We ran GFN1-xTB (tight binding) on trigonal GaAl5SbAs5 in P3m1, #156 (-4.5% equibiaxial strain in (0001)) and found that its volume is 21.3 A^3/atom. We ran HSE on orthorhombic Sc5P4As in Immm, #71 and found that its D(E) averaged from about 0.4 eV below to about 0.4 eV above E_F is 0.085 states/eV per atom. We ran PBEsol+DMFT on cubic In4Pd4BiSb3 in P-43m, #215 and found that its largest long-lived d-shell local moment in the paramagnetic state is 0.027 μ_B, its maximum equal-time d-shell moment is 0.690 μ_B and its quasiparticle mass enhancement factor m*/m_b is 1.008. We ran r²SCAN on rhombohedral SrAlGaB2O7 in R3, #146 and found that its ΔE_f is -2.80 eV/atom.